* α-cristobalite SiO2(101) with 4.9 Si-H per nm², recoil ejection of H from the surface, kick along the outward normal to the H atom, which has 1 H-Si bond to the surface and is outermost, 1.63 nm² cell at 0 K, one trajectory after a recoil of 4.518 eV: r2SCAN molecular dynamics maximum restoring force F_max on H 3.45 eV/Å, H height change z − z0 at the peak restoring force 0.62 angstrom, emission angle with respect to the normal at the moment the hydrogen escapes the surface 27 °, tangential kinetic energy of the hydrogen atom as it breaks free of the surface 0.05 eV, lattice kinetic energy as the departing H atom clears the slab 0.03 eV, max. displacement in the slab as the H gets clear 0.07 angstrom